First-principles data

| compound | symmetry | system | theory | calculated VBM–CBM gap [eV] |
|---|---|---|---|---|
| GaAl2P3 | Imm2 | +2% biaxial strain in the (001) plane | HSE | 2.05 |